First-principles data

We ran SevenNet-0 (machine-learned potential) on PtNi3Ge4 (space group Pmc21) and found that its bulk elastic modulus is 133 GPa.

We ran PBEsol on chalcopyrite ZnSnAs2 and found that its bulk elastic modulus is 61 GPa.

When S3 Se1 Sn1 Ti1 (space group No. 156) is calculated with PET-OMat-S+D3(BJ) (machine-learned potential), the bulk elastic modulus is 39 GPa.

We ran PET-OMat-S (machine-learned potential) on Ge1 O4 Ti1 (space group No. 216) and found that its bulk elastic modulus is 98 GPa.

We ran PET-OMat-S (machine-learned potential) on Pt1 Sn1 Y1 (space group No. 216) and found that its bulk elastic modulus is 84 GPa.

We ran PBEsol on Mn1 Se1 (space group No. 36) and found that its bulk elastic modulus is 52 GPa.

When B2 CoAl (space group No. 221) is calculated with EAM (force field), the bulk elastic modulus is 131 GPa. When CoAl (Pm-3m) is measured, the bulk modulus is 162 GPa (CsCl type).

When Pb1 S1 Se1 Sn1 (space group No. 160) is calculated with PBEsol, the bulk elastic modulus is 57 GPa.

When Ge1 Ni3 Pt3 Si2 (space group No. 6) is calculated with MACE-MPA-0 (machine-learned potential), the bulk elastic modulus is 179 GPa.

We ran PBEsol on La1 Nb1 O3 (space group No. 221) and found that its bulk elastic modulus is 203 GPa.

When In2GaP3 (space group P3m1) is calculated with GFN1-xTB (tight binding), the bulk elastic modulus is 70 GPa.

When As1 Ga3 P1 Sb1 (space group No. 44) is calculated with SevenNet-0 (machine-learned potential), the bulk elastic modulus is 55 GPa.

We ran MACE-MPA-0 (machine-learned potential) on Ag1 Li1 S1 (space group No. 216) and found that its bulk elastic modulus is 48 GPa.

When In3GaN4 (space group P-43m) is calculated with PET-OMAD-S (machine-learned potential), the bulk elastic modulus is 141 GPa.

We ran MACE-MPA-0 (machine-learned potential) on Zn2HfTiO6 (space group C2/m) and found that its bulk elastic modulus is 136 GPa.

We ran PET-MAD-S 1.6 (machine-learned potential) on As1 Ba1 Bi1 Hf1 (space group No. 160) and found that its bulk elastic modulus is 56 GPa.

When Rb2Bi3 (space group Fmmm) is calculated with PET-OMat-S (machine-learned potential), the bulk elastic modulus is 18 GPa.

When C1 Si14 Sn1 (space group No. 111) is calculated with PET-OMat-S (machine-learned potential), the bulk elastic modulus is 89 GPa.

We ran MACE-MPA-0 (machine-learned potential) on As3 In8 P2 Sb3 (space group No. 156) and found that its bulk elastic modulus is 48 GPa.

When KAgTa2O6 (space group R32) is calculated with MACE-MPA-0 (machine-learned potential) (remark: doubtful), the bulk elastic modulus is 186 GPa.

We ran r2SCAN on As1 Ga4 P2 Sb1 (space group No. 8) and found that its bulk elastic modulus is 72 GPa.

We ran MACE-MPA-0 (machine-learned potential) on 2H-GaSb (external pressure of 0.5 GPa) and found that its bulk elastic modulus is 52 GPa. When GaSb (zincblende, F-43m) at ambient pressure is measured, the bulk modulus is 57 GPa.

We ran MACE-MPA-0 (machine-learned potential) on Ir1 O8 Ru3 (space group No. 65) and found that its bulk elastic modulus is 241 GPa.

When Al1 Ga1 N1 P1 (space group No. 156) is calculated with PET-OMat-S (machine-learned potential), the bulk elastic modulus is 111 GPa.